First-principles data

We ran DFT-r2SCAN on neutral interstitial hydrogen (H_i) in orthorhombic Y2RuNiGa4 (Amm2, #38) (32-atom simulation cell) and found that its largest host-atom relaxation distance is 0.207 Å.
We ran DFT-r2SCAN on a neutral cesium vacancy (V_Cs) (next to 1 P) in tetragonal ordered CsSrP0.5As0.5 (P4mm, #99) (24-atom simulation cell) and found that its largest host-atom relaxation distance is 0.353 Å.
We ran DFT-r2SCAN on a neutral F vacancy (4-fold site) in K2NaCdF6 (I4/m) (30-atom cell) and found that its largest host-atom relaxation distance is 0.457 Å.
When a neutral copper interstitial (Cu_i) in monoclinic NiAg2CuO4 (P2/m, #10) (32-atom simulation cell) is calculated with DFT-r2SCAN, the largest host-atom relaxation distance is 1.135 Å.
We ran DFT-r2SCAN on a neutral fluorine interstitial (F_i) in trigonal Cs2CoS2F (P-3m1, #164) (24-atom simulation cell) (remark: doubtful: the result may have an error that comes from the set-up or the analysis) and found that its largest host-atom relaxation distance is 2.203 Å.
When a neutral indium interstitial (In_i) in trigonal BaInCrF6 (P3m1, #156) (54-atom simulation cell) is calculated with DFT-r2SCAN, the largest host-atom relaxation distance is 1.404 Å.
We ran DFT-r2SCAN on a neutral Na interstitial in K2NaLiTe2 (P-4m2) (24-atom cell) and found that its largest host-atom relaxation distance is 0.381 Å.
We ran DFT-r2SCAN on neutral interstitial hydrogen (H_i) in orthorhombic Ir2NiCu2Al3 (Cmm2, #35) (32-atom simulation cell) and found that its largest host-atom relaxation distance is 0.095 Å.
When a neutral mercury interstitial (Hg_i) in cubic Fr2HgF6 (Fm-3m, #225) (36-atom simulation cell) is calculated with DFT-r2SCAN, the largest host-atom relaxation distance is 0.334 Å.
We ran DFT-HSE06 on a neutral phosphorus interstitial (P_i) in α-SrGeP2O8 (48-atom simulation cell) and found that its largest host-atom relaxation distance is 1.301 Å.
We ran DFT-r2SCAN on a neutral oxygen vacancy (V_O) (site 12 of 12) in triclinic PbBi3Fe3TiO12 (P1, #1) (40-atom simulation cell) (remark: not the ground state) and found that its largest host-atom relaxation distance is 0.382 Å.
We ran DFT-r2SCAN on a neutral calcium interstitial (Ca_i) in tetragonal Ba2Ca2PBiO (I4mm, #107) (35-atom simulation cell) and found that its largest host-atom relaxation distance is 0.554 Å.
When a neutral Ta interstitial in TaNiTe2 (Pmna) (32-atom cell) is calculated with r²SCAN+rVV10, the largest host-atom relaxation distance is 0.653 Å.
When a neutral titanium vacancy (V_Ti) in tetragonal Ti2WCo (P4/mmm, #123) (32-atom simulation cell) is calculated with DFT-r2SCAN, the largest host-atom relaxation distance is 0.228 Å.
We ran DFT-r2SCAN on a neutral O interstitial in Ca5MgS6 (C2/m) (36-atom cell) and found that its largest host-atom relaxation distance is 0.489 Å.
We ran DFT-r2SCAN on neutral interstitial oxygen (O_i) in tetragonal ScHf2Pt9 (P4/mmm, #123) (24-atom simulation cell) and found that its largest host-atom relaxation distance is 0.213 Å.